| Compound | System | Method | Remark | Bader charge on Ga in the ground state [e] | Final-state Bader charge of Ga, including the core-hole charge [e] |
|---|---|---|---|---|---|
| bare amorphous InGaZnO₄ substrate | surface Ga atom (bonded to 4 O, and to Cl of the adsorbate; 1.8 Å below the adsorbate-free surface's top heavy atom) beside intact adsorbed SiHCl3, coverage 0.86 per nm² | r2SCAN on r2SCAN+rVV10 geometries | one small patch, and a learned potential made the glass; partly dissociated, with a bond stretched by over 18%; at best metastable, as a reacted form is lower | 1.85 | 2.21 |